Calculated properties

When ordered MnGa₀.₅Al₀.₅ (Pmmm) is calculated with WC (remark: doubtful: it includes the strain energy of another functional's geometry), the formation energy is -0.18 eV per atom.
When the (111) surface of Na2O (Fm-3m) (16.0 Å film) is calculated with WC, the calculated smallest direct gap is 1.784 eV.
We ran r²SCAN on a (0 1 0) slab of příbramite (copper antimony diselenide) (10.1 Å thick film) and found that its ionization energy is 5.09 eV. In the lab, CuSbSe2 (Pnma) shows an ionisation energy of 4.88 eV (hydrazine solution-processed film).
When a Bi₂TiZr₂Mg(1 0 0) slab (Immm) (6.3 Å thick film) is calculated with PET-OMat-S (machine-learned potential) (remark: doubtful: the cell's symmetry or starting geometry may have kept it from a lower structure), the surface energy is 0.89 J/m².
We ran r²SCAN on the neutral hydrogen interstitial (Hᵢ) in AlB2-type manganese diboride (calculated in a cell of 24 atoms) and found that its largest shift of a host atom is 0.040 Å.
When Ta substituting for Ge in HfGe2TiO8 (Cmmm) (1 in 4) is calculated with PBE (remark: doubtful), the net spin moment of the cell is 0.333 μB and the largest spin moment on one atom is 0.099 μB.
We ran r2SCAN+rVV10 on a (112̄0) slab of magnesium silicon nitride (MgSiN₂) (R3̄m) (7.1 Å thick film) (remark: doubtful: it includes the strain energy of another functional's geometry) and found that its surface energy is 2.88 J/m².
We ran PBEsol on SnGeO4 (P21/c) and found that its formation energy is -1.62 eV per atom.
When a nanosheet of SnTi₃Se₈ (P3̄m1) (1-layer) is calculated with PBE+D3(BJ), the cleavage energy is 0.48 J/m².
When a neutral aluminum monovacancy (V_Al) (next to 3 As and 1 P) in ordered AlP₀.₅As₀.₅ (Pmn2₁) (32-atom host supercell, chemical potentials taken from the elemental phases) is calculated with PBE (remark: doubtful: it includes the strain energy of another functional's geometry), the formation energy is 4.19 eV.
We ran HSE06@PBE on a B4 magnesium selenide(112̄0) slab (8.4 Å thick film) and found that its electron affinity is 3.11 eV.
We ran PBE on PdTeSe (P3m1) and found that its density of states within about 0.2 eV of the Fermi level is 0.447 states/eV per atom and its mean Fermi velocity is 5.697 10⁵ m/s.
We ran PBE+D3(BJ) on a sheet of SbNbSe4 (P2/m) (1 layer) and found that its density of states within about 0.2 eV of the Fermi level is 0.209 states/eV per atom.
We ran PBE on a sheet of Mn2P2Se5S (remark: not the ground state) and found that its calculated band gap is 0.00 eV.
We ran PBEsol on Ca₃CO (Pm3̄m) and found that its bulk modulus is 72 GPa.
We ran PET-OMAD-S (machine-learned potential) on a 4H-germanium(0001) slab (P6₃/mmc) (13.1-Å-thick slab passivated with hydrogen) and found that its surface energy relative to the bulk and H2 molecules is 0.272 J/m².
We ran PBEsol on HfTi3N4 (R-3m) and found that its density of states within about 0.4 eV of the Fermi level is 0.379 states/eV per atom.
When a neutral Ni interstitial in NiS (P-3m1) (36-atom cell, Ni-rich) is calculated with PBEsol, the formation energy is 1.00 eV.
We ran HSE06@PBE on a nanosheet of Si₄H (outermost H replaced by Br) and found that its ionization energy is 5.74 eV.
When Li substituting for Ni in L11 NiCu (R-3m) (25% Li) is calculated with PBE (remark: doubtful), the density of states within about 0.4 eV of the Fermi level is 0.759 states/eV per atom.
We ran HSE06 on a nanosheet of ZrSSe (P3̄m1) (3 layers thick) (remark: doubtful) and found that its electron affinity is 5.09 eV.
We ran PBE+D3 on a neutral Sb vacancy (site 3 of 3) in BiSbTe2 (P3m1) (36-atom cell) (remark: doubtful: the moment doesn't fit the electron count, so bands are partly filled on this k-mesh) and found that its net spin moment of the cell is 1.205 μB and its largest spin moment on one atom is 0.195 μB.
When PdCoSi₂ (P2₁/m) is calculated with PET-OMat-S (machine-learned potential), the volume is 13.4 Å³ per atom.
We ran PBE on a neutral In vacancy (site 1 of 4) in In2AlSb3 (P3m1) (36-atom cell) (remark: doubtful: the moment doesn't fit the electron count, so bands are partly filled on this k-mesh) and found that its calculated gap between filled and empty levels is 0.000 eV.
When the (010) surface of W2MoGe2Si4 (Imm2) (9.8 Å film) is calculated with r²SCAN (remark: doubtful: it includes the strain energy of another functional's geometry), the surface energy is 2.38 J/m².
When a PdCo(1 0 0) slab (Pmmn) (5.3 Å thick film) is calculated with r²SCAN (remark: doubtful: it includes the strain energy of another functional's geometry), the surface energy is 1.80 J/m².
When antimony substituting for sulfur (Sb_S) (site 4 of 5) in Mo₂W₂S₅Se₃ (P3m1) (1 out of 15) is calculated with PBE+D3(BJ), the calculated widest gap near the Fermi level is 0.250 eV and the calculated gap between filled and empty levels is 0.000 eV.
We ran PBE on GaAl₂InO₆ (R3) (remark: doubtful) and found that its hole mass (harmonic mean over directions) is 1.925 m_e.
When germanium substituting for arsenic (Ge_As) in cristobalite-type boron arsenate (1 out of 5) is calculated with PBEsol, the lattice constant a is 4.523 Å, the lattice constant c is 6.884 Å and the change in volume per atom is 1.099 %.
When a neutral germanium monovacancy (V_Ge) in ordered PtGe₀.₅Si₀.₅ (Pmma) (calculated in a cell of 32 atoms) is calculated with PBEsol, the mean outward shift of the defect site's first shell of neighbours is -0.025 Å and the largest shift of a host atom is 0.155 Å.
We ran PBE0@PBE on a (0 1 0) slab of lithium gallium sulfide (LiGaS₂) (Pna2₁) (3.9 Å thick film) and found that its electron affinity is 2.71 eV.
We ran HSEsol on the (0001) surface of 4H diamond (C) (P63/mmc) (16.5 Å film, hydrogen-capped) and found that its electron affinity is 0.80 eV.